First-principles data

Formula  Symmetry  System  Method  Result
low quartz (O2Si)  -  Ge_Si–B_Si, defect charge of -1  r2SCAN  Q_O (Bader, single atom at r = 2.9 Å from the defect centre) -1.48 e; Q_Si (Bader, single atom at r = 3.3 Å from the defect centre) 3.25 e; mean Bader charge on 2 Si atoms at 3.6 Å from the defect centre 3.25 e; Q_O (Bader, single atom at r = 3.6 Å from the defect centre) -1.63 e; Q_Si (Bader, single atom at r = 3.8 Å from the defect centre) 3.25 e; Q_Si (Bader, single atom at r = 3.9 Å from the defect centre) 3.25 e
α-Al2O3 with a hydroxylated (1-102) facet carrying terminal OH at 4.1 nm⁻² and bridged OH at 4.1 nm⁻²  -  surface O atom (bonded to 4 Al; 3.5 Å below the surface's top heavy atom; O-Al 1.85 to 1.97 Å; one of 5 alike)  r²SCAN on r²SCAN+rVV10 geometries  Q_Bader of O (ground state) -1.68 e; final-state Bader charge of O, including the core-hole charge -0.96 e
monoclinic HfO2  P21/c  interstitial Rh, charge +3  r2SCAN  Q_O (Bader, single atom at r = 3.4 Å from the defect centre) -1.35 e; mean Bader charge on 2 O atoms at 4.1 Å from the defect centre -1.35 e